Simulation summary

## Cu2AlBS4 [I-4, No. 82], (110)-oriented surface, terminated by S over CuAl, from the bulk band edges
HSE06 results
ionization potential: 6.2 eV

## AgZnNiF6 [C2/c, No. 15], (011)-oriented surface, terminated by F over 2 F, from the bulk band edges
HSE06 results
ionization potential: 8.7 eV

## AgMgGaSe3 [Cm], (010) surface, ending in AgMgGaSe3 over AgMgGaSe3, from the bulk band edges
r2SCAN+rVV10 results
ionization potential: 5.3 eV

## Cu2GaAlS4 [I-4, No. 82], (101)-oriented surface, terminated by S over Ga, S and Al, from the bulk band edges
HSE06 results
ionization potential: 6.2 eV

## AgSiF5 [C2/c, No. 15], (110)-oriented surface, terminated by F over F, from the bulk band edges
HSE06 results
ionization potential: 9.9 eV

## NaTmS2 [R-3m, No. 166], (0001)-oriented surface, terminated by a half-occupied layer of Na over S, from the bulk band edges
r2SCAN results
remark: 4f levels left out
ionization potential: 3.3 eV

## GaSbO4 [Cmmm, No. 65], (131)-oriented surface, terminated by O over O and GaSb, from the bulk band edges
HSE06 results
ionization potential: 8.1 eV

## AgPdRhO4 [Imma, No. 74], (110)-oriented surface, terminated by Ag over 2 O, from the bulk band edges
HSE06 results
ionization potential: 5.2 eV